HSE06 + one-dimensional multiphonon theory gives the Sn–H complex (Sn$_{\mathrm{Ga}}$–H$_{\mathrm{i}}$) in GaN (spin magnetic moments of 0 and 1 μB in charge states +2 and +1, respectively, metastable in charge state +2) (remark: one charge is never the lowest (negative U); the pair isn't bound at some charges; one vibration describes it poorly; from an extrapolated curve; other routes probably dominate; such values missed their lab check badly, and real capture can be far faster) a σ$_n$ (direct multiphonon, 300 K, q = +2) of 4.7e-16 cm², a σ$_n$ (direct multiphonon, 150 K, q = +2) of 2e-18 cm², a σ$_n$ (direct multiphonon, 450 K, q = +2) of 4.1e-15 cm², an electron capture coefficient C$_n$ at 300 K by direct multiphonon capture, initial charge state +2 of 1.2e-08 cm³/s and an activation energy of the electron capture cross-section near 300 K, charge state +2 of 0.17 eV.

HISS + one-dimensional multiphonon theory with HSE06 coupling gives the F–vacancy complex (F$_{\mathrm{O}}$–V$_{\mathrm{O}}$) in sapphire (Al$_2$O$_3$) (M$_{tot}$ = 1 μ_B at q = 0, M$_{tot}$ = 0 μ_B at q = -1) (remark: such values missed their lab check badly, and real capture can be far faster) a σ$_n$ (direct multiphonon, 300 K, q = 0) of 1.7e-15 cm².

r²SCAN + one-dimensional multiphonon theory with HSE06 coupling gives Mn at the Ti position in anatase TiO$_2$ in I4$_1$/amd (M$_{tot}$ = 3 μ_B at q = 0, M$_{tot}$ = 4 μ_B at q = -1) (remark: the host also self-traps holes; other routes probably dominate; such values missed their lab check badly, and real capture can be far faster) a direct non-radiative multiphonon capture cross-section for holes at 300 K, defect initially in charge state -1 of 2.9e-20 cm².

HISS + one-dimensional multiphonon theory with HSE06 coupling predicts that interstitial N in AlN (M$_{tot}$ = 1 μ_B at q = -2, M$_{tot}$ = 0 μ_B at q = -3) (remark: one charge is never the lowest (negative U); such values missed their lab check badly, and real capture can be far faster) has a σ$_n$ (direct multiphonon, 300 K, q = -2) of 3.3e-20 cm².

DD-r²SCAN + one-dimensional multiphonon theory with HSE06 coupling predicts that the N–Ta complex (N$_{\mathrm{O}}$–Ta$_{\mathrm{Hf}}$) in monoclinic HfO$_2$ (O site, CN = 3 (Hf), d$_{avg}$ = 2.08 Å, M = 1 μB (q = +3), 0 μB (q = +2), metastable at q = +3) (remark: one charge is never the lowest (negative U); the pair isn't bound at some charges; the host also self-traps holes; the repulsion is overstated; such values missed their lab check badly, and real capture can be far faster) has a direct non-radiative multiphonon capture cross-section for holes at 300 K, defect initially in charge state +2 of 1.7e-20 cm².

HSE06 + one-dimensional multiphonon theory gives the Mg–vacancy complex (Mg$_{\mathrm{Si}}$–V$_{\mathrm{O}}$) in alpha-quartz SiO$_2$ (spin magnetic moments of 0 and 1 μB in charge states 0 and -1, respectively, metastable in charge state -1) (remark: one vibration describes it poorly; from an extrapolated curve; such values missed their lab check badly, and real capture can be far faster) a σ$_n$ (direct multiphonon, 300 K, q = 0) of 6.1e-18 cm², a σ$_n$ (direct multiphonon, 150 K, q = 0) of 6.6e-20 cm², a σ$_n$ (direct multiphonon, 450 K, q = 0) of 4e-17 cm², an electron capture coefficient C$_n$ at 300 K by direct multiphonon capture, initial charge state 0 of 1e-10 cm³/s and an activation energy of the electron capture cross-section near 300 K, charge state 0 of 0.14 eV.

HSE06 + one-dimensional multiphonon theory gives Te at the O position in bixbyite In$_2$O$_3$ in Ia$\bar{3}$ (M$_{tot}$ = 0 μ_B at q = +4, M$_{tot}$ = 1 μ_B at q = +3) (remark: it has rearranged away from the named sites; one charge is never the lowest (negative U); from an extrapolated curve; such values missed their lab check badly, and real capture can be far faster) a σ$_n$ (direct multiphonon, 300 K, q = +4) of 5.5e-14 cm², a σ$_n$ (direct multiphonon, 150 K, q = +4) of 3.5e-14 cm², a σ$_n$ (direct multiphonon, 450 K, q = +4) of 5.9e-14 cm², an electron capture coefficient C$_n$ at 300 K by direct multiphonon capture, initial charge state +4 of 1.4e-06 cm³/s and an activation energy of the electron capture cross-section near 300 K, charge state +4 of 0.01 eV.

r²SCAN + one-dimensional multiphonon theory with HSE06 coupling predicts that a C interstitial defect in monoclinic ZrO$_2$ (spin magnetic moments of 0 and 1 μB in charge states 0 and -1, respectively, metastable in charge state 0) (remark: one charge is never the lowest (negative U); the host also self-traps holes; other routes probably dominate; depends on where the coupling is taken; such values missed their lab check badly, and real capture can be far faster) has a direct non-radiative multiphonon capture cross-section for holes at 300 K, defect initially in charge state -1 of 9.2e-18 cm².

HSE06 + one-dimensional multiphonon theory gives P at the O position in ZnO (M$_{tot}$ = 1 μ_B at q = 0, M$_{tot}$ = 0 μ_B at q = -1) (remark: from an extrapolated curve; other routes probably dominate; such values missed their lab check badly, and real capture can be far faster) a direct non-radiative multiphonon capture cross-section for holes at 300 K, defect initially in charge state -1 of 1.2e-19 cm², a direct non-radiative multiphonon capture cross-section for holes at 150 K, defect initially in charge state -1 of 1.6e-20 cm², a direct non-radiative multiphonon capture cross-section for holes at 450 K, defect initially in charge state -1 of 9.4e-19 cm², a nonradiative hole capture coefficient at 300 K, direct multiphonon emission, for a centre initially in charge state -1 of 1.1e-12 cm³/s and a thermal activation energy of σ$_p$ near 300 K, hole capture by the defect in charge state -1 of 0.12 eV.

HSE06 + one-dimensional multiphonon theory predicts that the N–vacancy complex (N$_{\mathrm{C}}$–V$_{\mathrm{Si}}$) in 4H-SiC in P6$_3$mc (C_h–Si_k site pair, total magnetization 1 μ_B (q = -2) and 0 μ_B (q = -3)) (remark: such values missed their lab check badly, and real capture can be far faster) has a σ$_n$ (direct multiphonon, 300 K, q = -2) of 7e-20 cm², a σ$_n$ (direct multiphonon, 150 K, q = -2) of 6.4e-21 cm², a σ$_n$ (direct multiphonon, 450 K, q = -2) of 2e-19 cm², an electron capture coefficient C$_n$ at 300 K by direct multiphonon capture, initial charge state -2 of 1.4e-12 cm³/s and an activation energy of the electron capture cross-section near 300 K, charge state -2 of 0.07 eV.

HSE06 + one-dimensional multiphonon theory predicts that Pd on Ga's site in β-Ga2O3 in C2/m (on the Ga site with 6 O neighbours at a mean 2.00 Å, net spin 1 μB at charge 0 and 2 μB at charge -1) (remark: such values missed their lab check badly, and real capture can be far faster) has a σ$_n$ (direct multiphonon, 300 K, q = 0) of 7.4e-16 cm², a σ$_n$ (direct multiphonon, 150 K, q = 0) of 1.1e-15 cm², a σ$_n$ (direct multiphonon, 450 K, q = 0) of 5.6e-16 cm², an electron capture coefficient C$_n$ at 300 K by direct multiphonon capture, initial charge state 0 of 1.7e-08 cm³/s and an activation energy of the electron capture cross-section near 300 K, charge state 0 of -0.02 eV.

HISS + one-dimensional multiphonon theory with HSE06 coupling gives the S vacancy in cubic ZnS (M$_{tot}$ = 1 μ_B at q = +1, M$_{tot}$ = 0 μ_B at q = 0) (remark: one charge is never the lowest (negative U); one vibration describes it poorly; other routes probably dominate; such values missed their lab check badly, and real capture can be far faster) a σ$_n$ (direct multiphonon, 300 K, q = +1) of 1.2e-16 cm².

DD-r²SCAN + one-dimensional multiphonon theory with HSE06 coupling gives Mn at the Y position in cubic Y$_2$O$_3$ (at the Y site with 6 O neighbors (average distance 2.28 Å), spin moment 4 μB in the 0 charge state and 5 μB in the -1 charge state) (remark: other routes probably dominate; depends on where the coupling is taken; such values missed their lab check badly, and real capture can be far faster) a σ$_n$ (direct multiphonon, 300 K, q = 0) of 2e-22 cm².

HSE06 + one-dimensional multiphonon theory gives Re at the In position in InP (M$_{tot}$ = 2 μ_B at q = +2, M$_{tot}$ = 1 μ_B at q = +1) (remark: other routes probably dominate; such values missed their lab check badly, and real capture can be far faster) a direct non-radiative multiphonon capture cross-section for holes at 300 K, defect initially in charge state +1 of 4.6e-21 cm², a direct non-radiative multiphonon capture cross-section for holes at 150 K, defect initially in charge state +1 of 1.4e-21 cm², a direct non-radiative multiphonon capture cross-section for holes at 450 K, defect initially in charge state +1 of 7.4e-21 cm², a nonradiative hole capture coefficient at 300 K, direct multiphonon emission, for a centre initially in charge state +1 of 6.5e-14 cm³/s and a thermal activation energy of σ$_p$ near 300 K, hole capture by the defect in charge state +1 of 0.04 eV.

HSE06 + one-dimensional multiphonon theory gives the N–Sn complex (N$_{\mathrm{Si}}$–Sn$_{\mathrm{Si}}$) in Si (M$_{tot}$ = 0 μ_B at q = +1, M$_{tot}$ = 1 μ_B at q = 0) (remark: such values missed their lab check badly, and real capture can be far faster) a direct non-radiative multiphonon capture cross-section for holes at 300 K, defect initially in charge state 0 of 7.4e-17 cm², a direct non-radiative multiphonon capture cross-section for holes at 150 K, defect initially in charge state 0 of 1.1e-17 cm², a direct non-radiative multiphonon capture cross-section for holes at 450 K, defect initially in charge state 0 of 1.9e-16 cm², a nonradiative hole capture coefficient at 300 K, direct multiphonon emission, for a centre initially in charge state 0 of 1.2e-09 cm³/s and a thermal activation energy of σ$_p$ near 300 K, hole capture by the defect in charge state 0 of 0.07 eV.

r²SCAN + one-dimensional multiphonon theory with HSE06 coupling gives the W–O complex (W$_{\mathrm{In}}$–O$_{\mathrm{i}}$) in ZnGaInO$_4$ in P2/m (cations ordered, In site, first shell of 6 O with mean distance 2.19 Å, m$_{tot}$ = 0 μB at q = +3 and 1 μB at q = +2, metastable (not lowest-energy) state at q = +2) (remark: one charge is never the lowest (negative U); such values missed their lab check badly, and real capture can be far faster) a σ$_n$ (direct multiphonon, 300 K, q = +3) of 1.6e-14 cm².

HSE06 + one-dimensional multiphonon theory predicts that Mn at the B position in c-BN (M$_{tot}$ = 2 μ_B at q = +2, M$_{tot}$ = 1 μ_B at q = +1) (remark: other routes probably dominate; such values missed their lab check badly, and real capture can be far faster) has a direct non-radiative multiphonon capture cross-section for holes at 300 K, defect initially in charge state +1 of 3.8e-22 cm², a direct non-radiative multiphonon capture cross-section for holes at 150 K, defect initially in charge state +1 of 4.6e-23 cm², a direct non-radiative multiphonon capture cross-section for holes at 450 K, defect initially in charge state +1 of 9.9e-22 cm², a nonradiative hole capture coefficient at 300 K, direct multiphonon emission, for a centre initially in charge state +1 of 4.4e-15 cm³/s and a thermal activation energy of σ$_p$ near 300 K, hole capture by the defect in charge state +1 of 0.07 eV.

HSE06 + one-dimensional multiphonon theory predicts that Ge at the Mg position in MgO (M$_{tot}$ = 1 μ_B at q = +1, M$_{tot}$ = 0 μ_B at q = 0) (remark: one charge is never the lowest (negative U); from an extrapolated curve; other routes probably dominate; such values missed their lab check badly, and real capture can be far faster) has a σ$_n$ (direct multiphonon, 300 K, q = +1) of 8.3e-15 cm², a σ$_n$ (direct multiphonon, 150 K, q = +1) of 1.1e-14 cm², a σ$_n$ (direct multiphonon, 450 K, q = +1) of 1e-14 cm², an electron capture coefficient C$_n$ at 300 K by direct multiphonon capture, initial charge state +1 of 1.6e-07 cm³/s and an activation energy of the electron capture cross-section near 300 K, charge state +1 of 0.00 eV.

HSE06 + one-dimensional multiphonon theory gives Ti on Si's site next to interstitial H in β-Si3N4 in P63/m (net spin 1 μB at charge 0 and 0 μB at charge -1, in a metastable form at charge 0) (remark: a lower electronic state was found; one vibration describes it poorly; near or past the s-wave limit, so it only shows fast capture; such values missed their lab check badly, and real capture can be far faster) a σ$_n$ (direct multiphonon, 300 K, q = 0) of 5.1e-14 cm², a σ$_n$ (direct multiphonon, 150 K, q = 0) of 7.3e-14 cm², a σ$_n$ (direct multiphonon, 450 K, q = 0) of 4.1e-14 cm², an electron capture coefficient C$_n$ at 300 K by direct multiphonon capture, initial charge state 0 of 7.1e-07 cm³/s and an activation energy of the electron capture cross-section near 300 K, charge state 0 of -0.01 eV.

DD-r²SCAN + one-dimensional multiphonon theory with HSE06 coupling gives Fe on La's site in hexagonal La2O3 in P-3m1 (net spin 4 μB at charge -1 and 3 μB at charge -2) (remark: it has rearranged away from the named sites; a real capture probably passes through an excited state; one vibration describes it poorly; from an extrapolated curve; such values missed their lab check badly, and real capture can be far faster) a σ$_n$ (direct multiphonon, 300 K, q = -1) of 6.9e-17 cm².